Computed values

Sc3AsTe3 [P21/m] by PBEsol -> density of states within about 0.4 eV of the Fermi energy 0.255 states/eV per atom
zinc oxide (ZnO) [R3m], neutral Zn vacancy (site 1 of 4), 32-atom cell, O-rich growth conditions by r²SCAN -> E_f 2.74 eV